When PbSiO4 in Cmmm is calculated with HISS, the computed bandgap is 2.8 eV.

When In5AlN3P3 in P3m1 (+5.4% shear strain between [0001] and [1-100]) is calculated with WC, the computed bandgap is 0.0 eV.

We ran HISS on AlIn3PAs3 in R3m (+3% uniaxial strain along [1-100]) and found that its computed bandgap is 1.3 eV.

We ran HSE06 hybrid DFT on SrMgS2O8 in R-3 and found that its computed bandgap is 8.2 eV.